{"formula": "RbCdInI5Br", "sg": "P1", "xc": "r²SCAN", "I–neighbour distance averaged over the 2 closest atoms [angstrom]": 2.967}
{"formula": "HfZrI2Br2Cl2", "sg": "C2, no. 5", "xc": "r²SCAN+D3(BJ)", "I–neighbour distance averaged over the 2 closest atoms [angstrom]": 2.886, "Br–neighbour distance averaged over the 2 closest atoms [angstrom]": 2.675}